Calculations on rhombohedral lanthanum oxide (La2O3) in R-3c with r2SCAN yield a density ρ of 6.14 g/cm3, an energy above the convex hull of competing phases of 51 meV per atom and a cohesive energy Ec of 6.91 eV/atom. As measured, La2O3 (P-3m1) has a cohesive energy of 7.0141 eV per atom (0 K). As measured, La2O3 (hexagonal, P-3m1) has a density of 6.51 g/cm³ (X-ray).
With r2SCAN+rVV10, we obtain for CuC in Cmce a cell volume per atom of 13.2 A^3/atom.
With r2SCAN+rVV10, we obtain for monoclinic Ru2P2Se in P21 a density ρ of 7.46 g/cm3, an energy above the convex hull of competing phases of 72 meV per atom, a cohesive energy Ec of 5.25 eV/atom and a density of states at the Fermi level of 0.24 per eV per atom.
With r2SCAN+U+rVV10, we obtain for tetragonal NaNi3O6 in I41/amd a shear modulus G of 41 GPa and a Young's modulus of 113 GPa.
Calculations on MnCrF7 in C2 with r2SCAN+U+rVV10 (remark: the magnetic order is undecided) yield a net spin moment of 0.67 μB per atom.
Calculations on triclinic ReSi18N30H11 in P1 with r2SCAN yield a Young's modulus of 194 GPa.
Calculations on tetragonal Co2PtSb in I-4m2 with r2SCAN yield an enthalpy of formation of 0.04 eV/atom.
With r2SCAN, we obtain for rhombohedral MgScTi3V3N8 in R-3m a shear modulus G of 193 GPa and a Young's modulus of 460 GPa.
Calculations on monoclinic Al3Sn2F17 in C2/m with r2SCAN yield a shear modulus G of 67 GPa and a Young's modulus of 166 GPa.
Calculations on monoclinic CaThNb2O8 in C2 with G₀W₀@r2SCAN, before the exciton yield a calculated QP gap Eg (G₀W₀, no e–h interaction) of 5.76 eV.
Calculations on HfMo2O5 in C2/c with r2SCAN yield an enthalpy of formation of -2.55 eV/atom.
Calculations on orthorhombic NiAs2S4 in Pbam with PET-MAD, harmonic, on a structure that the potential relaxed and DFT didn't yield a MLIP-predicted lowest ω_opt(Γ) (< 0 if imaginary) of -7 1/cm, a highest zone-centre mode wavenumber from an ML force field neglecting LO/TO splitting of 398 1/cm, a MLIP-predicted frequency of the softest cell-doubling mode (negative for an unstable mode) of 12 1/cm and a highest phonon frequency from a machine-learned interatomic potential of 398 1/cm.
With r2SCAN, we obtain for Ta4Mn7Si in P-3m1 (remark: the magnetic order is undecided) a maximum local magnetic moment of 2.01 μB, a magnetisation μ0M of 0.08 T and an absolute spin polarisation at the Fermi level of 15 %.
With r2SCAN, we obtain for trigonal Mg2Ti3 in P-3m1 a maximum local magnetic moment of 0.61 μB, a magnetisation μ0M of 0.00 T, an absolute spin polarisation at the Fermi level of 0.00 % and an energy change from FM to the most stable non-FM ordering of -11 meV per magnetic atom.
Calculations on monoclinic KVMoO6 in Cm with r2SCAN+rVV10 yield a calculated bandgap of 3.08 eV.
Calculations on cubic FeCoAl2 in Fm-3m (treated as non-magnetic) with r2SCAN yield a cell volume per atom of 11.4 A^3/atom.
With r2SCAN with spin-orbit coupling, self-consistent, we obtain for rhombohedral FeCo in R-3m a magnetic anisotropy constant K (r²SCAN, self-consistent) of -1.80 MJ/m³ and an E_MCA per magnetic atom (self-consistent r2SCAN+SOC) of -0.130 meV.
With r2SCAN, we obtain for Ba3CS in C2/m a cell volume per atom of 40.9 A^3/atom.
With r2SCAN, we obtain for monoclinic Sr2AlIrS5 in P21/c a cell volume per atom of 24.1 A^3/atom.
With r2SCAN+U, we obtain for monoclinic double perovskite Lu2NiMnO6 a density ρ of 8.83 g/cm3 and an energy above the convex hull of competing phases of -13 meV per atom.
Calculations on monoclinic MoSe in C2/m with r2SCAN+rVV10 yield a cell volume per atom of 20.0 A^3/atom.
Calculations on Co9Ge in R32 (double counting: fixed, bands: r2scan, kelvin: 600) with r2SCAN+DMFT at 600 K with a fixed double counting, paramagnetic yield a paramagnetic DMFT band gap of 0.0 eV, a largest long-lived local moment along one axis in paramagnetic DMFT of 0.72 μB and a largest equal-time local moment ⟨m_z²⟩^(1/2) from dynamical mean-field theory (DMFT) of 1.58 μB.
Calculations on MnInO(AsO4) in Pnnm with r2SCAN+U+rVV10 yield a density ρ of 4.58 g/cm3 and an energy above the convex hull of competing phases of 71 meV per atom.
Calculations on tetragonal HfGe2N4 in P4122 with r2SCAN yield a calculated min. direct gap of 0.93 eV.